DFT results

When Ni2AsPO8 (Imm2) is calculated with TM (remark: doubtful: it includes the strain energy of another functional's geometry), the energy of mixing from NiAsO4 and NiPO4 in the I41md structure is 4.513 meV/atom.